Calculations on potassium indium chloride (K4InCl5) in C2/m, monoclinic with HSE06 yield a calculated direct band gap of 4.54 eV and a calculated band gap with SOC of 4.44 eV.
With HSE06, we obtain for C2HCsN8 in Pc, monoclinic a calculated direct band gap of 5.08 eV and a calculated band gap with SOC of 5.08 eV.
Calculations on cadmium plutonium oxide (CdPuO4) in Cmmm, orthorhombic with HSE06 yield a calculated direct band gap of 2.41 eV.
Calculations on SmYb4O(BO3)3 in Cm, monoclinic with HSE06 (remark: 4f levels left out) yield a calculated direct band gap of 1.57 eV.
Calculations on BaGdCuO2(BO3) in P4bm, tetragonal with r2SCAN yield a calculated direct band gap of 1.37 eV.
With HSE06, we obtain for rubidium calcium uranium sulfide (Rb2Ca2US6) in C2/m, monoclinic a calculated direct band gap of 2.50 eV, a calculated band gap with SOC of 2.30 eV and a calculated direct band gap with SOC of 2.32 eV.
Calculations on CuAuTeSe3 in P2_1/m, monoclinic with HSE06 yield a calculated direct band gap of 0.96 eV, a calculated band gap with SOC of 0.37 eV and a calculated direct band gap with SOC of 0.93 eV.
With r2SCAN+rVV10, we obtain for silver cadmium scandium chloride (AgCdScCl6) in P-31c, trigonal a calculated direct band gap of 3.14 eV.
Calculations on cesium lanthanum yttrium telluride (Cs3La2YTe6) in C2/m, monoclinic with HSE06 yield a calculated direct band gap of 2.55 eV, a calculated band gap with SOC of 1.83 eV and a calculated direct band gap with SOC of 2.42 eV.
Calculations on barium neptunium sulfide (Ba2NpS4) in Pbam, orthorhombic with r2SCAN+rVV10 yield a calculated direct band gap of 1.03 eV and a calculated band gap with SOC of 1.14 eV.
With r2SCAN+rVV10, we obtain for Cs3Rb3CaCl8 in R-3m a calculated direct band gap of 5.42 eV.
Calculations on RbThBS4 in P2_1/m, monoclinic with r2SCAN yield a calculated direct band gap of 2.86 eV and a calculated band gap with SOC of 2.71 eV.
With HSE06, we obtain for FeAlTiO5 in Cmc21 a calculated direct band gap of 3.83 eV.
With HSE06, we obtain for K2Ba(SO4)2 in R-3m, rhombohedral a calculated direct band gap of 7.81 eV and a calculated band gap with SOC of 7.82 eV.
Calculations on barium manganese iron oxide (Ba3MnFe2O8) in P-3m1, trigonal with r2SCAN+U yield a calculated direct band gap of 1.73 eV.
With HSE06, we obtain for barium calcium vanadium oxide (BaCa6V4O17) in R-3m, rhombohedral a calculated direct band gap of 4.08 eV and a calculated band gap with SOC of 4.07 eV.